Cd3CaBr8 (R-3m)
functional: r2SCAN+rVV10
computed Eg (1L): 4.03 eV
computed monolayer direct band gap: 4.05 eV

β-AlGaO3 (100), O termination above AlO, from the bulk band edges
functional: HSE
electron affinity (EA): 2.72 eV

Sr3Cu3P4O16 (10-1) (C2/c), SrO termination above O, P, O, O, Cu, O, PO, O, O, SrCu, O, O, PO, O, Cu, O, O, P, O, SrO, SrO, O, P, O, O, Cu, O and O
functional: r²SCAN
bulk CBM minus lowest unoccupied surface-state energy: 0.30 eV
half the trace of the surface stress tensor (tensile positive): 1.3 N/m

NbMnS5 (P21/m)
functional: r2SCAN+rVV10
bulk interlayer spacing: 7.99 Å
closest atomic contact between neighboring layers: 3.32 Å

RhMnAs2 (001) (Pmc21), As termination above As and, on the other side, MnRh termination above As
functional: r²SCAN
surface energy γ̄ (mean of top and bottom surfaces): 1.37 J/m2
mean tensile surface stress τ (in-plane average): 2.2 N/m

CdHgO2 (C2/m), neutral vacant cadmium site (Va_Cd), Cd-rich
functional: r²SCAN
formation energy of the unrelaxed defect: 6.51 eV
change in total magnetic moment: 1.9 Bohr magnetons

PtNi3 (100) (P4/mmm), NiPt termination above 2 Ni
functional: r²SCAN
work function: 4.54 eV

AgGaTeS (I-42d), random solid solution
functional: r2SCAN+rVV10
mixing energy per atom (ΔE_mix): 35.6 meV per atom
interaction parameter Ω: 0.284 eV per shared site
D_calc: 5.53 g/cm3
volume in excess of the Vegard's law prediction: -0.4 %

Mo5B2P (001) (I4/mcm), half a layer of P termination above 2 Mo
functional: r²SCAN
work function: 4.44 eV

SnAg2Se2S (Cmc21), vacant sulfur site (Va_S), in the growth that favours it most
functional: r2SCAN+rVV10 with HSE06 band edges
ΔEf(q = -2) with the Fermi energy at the VBM: 2.67 eV

delafossite RhAgO2 (0001) (R-3m), Ag termination above O, from the bulk band edges
functional: HSE
electron affinity (EA): 3.34 eV

CdMgTe2 (010) (Cm), CdMgTe2 termination above CdMgTe2
functional: r2SCAN+rVV10
surface energy σ: 0.42 J/m2

Sc9Te2 (010) (Cmc21), Sc termination above Sc (out of 3 Sc), 2 Sc (out of 3 Sc) and Sc
functional: r²SCAN
surface energy σ: 1.18 J/m2

In2ZnCu2S5 (Cm), vacant sulfur site (Va_S), site 2a at 0.5 0 0.77
functional: r2SCAN with HSE06 band edges
remark: further charges may be stable
(2+/0) CTL above the VBM: 0.09 eV
(2+/0) CTL below the CBM: 1.06 eV

MgCdZn2Te4 (I-42m), Li on Zn's site
functional: r2SCAN+rVV10 with HSE06 band edges
(0/1-) CTL above the VBM: 0.07 eV
(0/1-) CTL below the CBM: 2.17 eV

SnCuSm (10-12) (P63mc), Cu termination above Sn and 2 Sm and, on the other side, Sn termination above Cu and 2 Sm
functional: r²SCAN
surface energy γ̄ (mean of top and bottom surfaces): 1.14 J/m2
mean tensile surface stress τ (in-plane average): 0.9 N/m

BaSi4O9 (P-6c2), Ba vacancy
functional: r2SCAN with HSE06 band edges
remark: further charges may be stable
zero-phonon line for electron capture in charge state -1: 4.27 eV
structural relaxation energy after a defect of charge -1 captures an electron: 1.47 eV
average vibrational quantum for electron capture by a centre of charge -1: 90 meV
lower limit on the Huang–Rhys factor for electron capture by a center of charge -1: 16.2
classical electron capture barrier for charge state -1: 1.33 eV
emission peak energy for radiative electron capture in charge state -1: 2.80 eV

ZnCd7Te8 (F-43m), samarium atom occupying a cadmium lattice site (Sm_Cd), site 24g at 0.0 0.25 0.25, in the growth that favours it most
functional: r2SCAN+rVV10 with HSE06 band edges
ΔEf(q = +1) with the Fermi energy at the VBM: 0.26 eV
ΔEf(q = 0) with the Fermi energy at the VBM: 1.85 eV

BePd2 (101) (I4/mmm), half a layer of Be termination above Pd
functional: r²SCAN
half the trace of the surface stress tensor (tensile positive): 0.9 N/m

Zn3Ca5 (I4/mcm), isolated Si impurity
functional: r²SCAN
remark: it replaces Zn; with a chemical potential of -0.51 eV for the replaced atom
enthalpy of dissolution of the solute from its elemental form: -1.39 eV

GaCu2Se2S (001) (Cc), Se2S termination above CuGa
functional: r²SCAN
work function: 6.23 eV

ZnSeO3 (Pbca), (001) surface, ending in O over Zn, from the bulk band edges
functional: HSE
electron affinity (EA): 1.95 eV

Ir8Mn (110) (I4/mmm), 3 Ir termination above MnIr2
functional: r²SCAN
surface energy σ: 3.09 J/m2

Y2V2O7 (P-1), (010) surface, ending in O over YO
functional: r2SCAN+U
Δz of surface O (positive away from the slab center): -0.34 Å